DFT-PBEsol run on Tl2InI3 in Cmmm, #65, under an applied pressure of 4.5 GPa (remark: doubtful: the gap is so narrow that the bands may be crossed or inverted) finished: calculated bandgap = 0.0 eV
B3LYP run on MgSc2O4 in Fd-3m, #227 finished: calculated bandgap = 6.0 eV
DFT (LDA) run on CoNi2Si6 in Immm, #71, (001) biaxial strain, ε = -2.4% finished: calculated bandgap = 0.0 eV
PBE0 run on Ca2TiSnO6 in P4/mmm, #123 finished: calculated bandgap = 4.1 eV
MS2 run on W2Ti in Fmmm, #69 finished: calculated bandgap = 0.0 eV
non-SCC DFTB (tight binding) run on diamond (C), (111) biaxial strain, ε = -1% finished: calculated bandgap = 7.7 eV [expt.: unstrained C (diamond, Fd-3m): band gap 5.45 eV]
SCAN run on ScTaO4 in Cmmm, #65, -3.6% (001) biaxial strain, out-of-plane dimension fixed finished: calculated bandgap = 3.1 eV
HSE06@PBE run on Hf3ZrO8 in P-4m2, #115, +2% (100) biaxial strain, out-of-plane dimension fixed finished: calculated bandgap = 6.4 eV
B3LYP run on CdHgS2 in P3m1, #156 finished: calculated bandgap = 1.4 eV
DFT-PBEsol run on SnGe2 in P-6m2 finished: calculated bandgap = 0.0 eV
HSE06@PBE run on In2GeSiO7 in Cm finished: calculated bandgap = 4.3 eV
DFT-PBE run on NbW in Cmmm, #65, fixed VW cell finished: calculated bandgap = 0.0 eV
DFT-r2SCAN run on Zr2CSn MAX phase in P63/mmc, #194, (0001) biaxial strain, ε = +1.5% finished: calculated bandgap = 0.0 eV
PBE0@PBE run on SnGe2O6 in C2, -2% biaxial strain in the (010) plane finished: calculated bandgap = 5.0 eV
revPBE run on InCuO in Aem2 finished: calculated bandgap = 0.0 eV
DFT-PBE run on LiAgTa2O6 in R3, #146 finished: calculated bandgap = 2.3 eV
GW (G₀W₀@PBE) run on In2GaAlP4 in Cm, #8 finished: calculated bandgap = 2.0 eV [expt.: Al0.25Ga0.25In0.5P (alloy, F-43m): band gap 2.25 eV (disordered alloy, at direct-indirect crossover composition)]
DFT-HSE06 run on AgSbSe2 in P3m1, at 2 GPa finished: calculated bandgap = 0.6 eV [expt.: AgSbSe2 (Fm-3m) at ambient pressure: band gap 0.58 eV (298 K)]
HSE06@PBE run on In4Se3S, sheet, +2% in-plane biaxial strain finished: calculated bandgap = 1.7 eV
DFT-HSE06 run on YAlO3 in R3m finished: calculated bandgap = 4.6 eV
PBE+D3(BJ) run on MgCdNF in P3m1 finished: calculated bandgap = 0.0 eV
HSE06@PBE run on Lu2GeSiO7 in Pm finished: calculated bandgap = 5.8 eV
DFT-HSE06 run on Cr3Se4, sheet finished: calculated bandgap = 0.0 eV
LAK run on dolomite-type BaB2SnO6 finished: calculated bandgap = 4.7 eV